First-principles data

crystal	symmetry	method	result	experiment
Cs4Ag6S5	P31m	r²SCAN+rVV10	effective mass of electrons in the (001) plane 1.1 mₑ; electron effective mass m_e* along the c direction 0.76 mₑ	-
Pt8Sn	I4/mmm	r2SCAN	Pt 5d partial density of states at the Fermi level per eV per Pt atom 1.03; Sn 5s partial density of states at the Fermi level per eV per Sn atom 0.12; Sn 5p partial density of states at the Fermi level per eV per Sn atom 0.12	-
germanium monosulfide (GeS)	I4/m	r2SCAN	bandgap (r2SCAN, SOC not included) 1.47 eV	GeS (phase not stated): band gap 1.65 eV (direct)
Mg4Pt2InGe	P-6m2	r2SCAN	principal EFG component V_zz at the In site 29.6 ×10²¹ V/m²; In-site field-gradient asymmetry parameter 0.00; magnitude of e²qQ/h at the In site 552 MHz; highest nuclear quadrupole resonance frequency of indium 92.0 MHz; principal EFG component V_zz at the Ge site 10.7 ×10²¹ V/m²; Ge-site field-gradient asymmetry parameter 0.00	-